Computed values

HSE06 hybrid DFT gives a C atom (bonded to 3 Si at 1.85 to 1.86 Å; 0.0 Å from the defect's centre; 0.9 Å into the 4H-SiC from the interface at the C face (000-1) of 4H-SiC) at a C dangling bond (backed by three Si) (charge 0; spin moment 1 μB; 0.9 Å into the 4H-SiC from the interface at the C face (000-1) of 4H-SiC) in a stack of SiO<sub>2</sub>/4H-SiC (polar faces, model 4) (remark: one small model of the interface) an intrinsic-atomic-orbital (IAO) charge of C (ground state) of -0.83 e.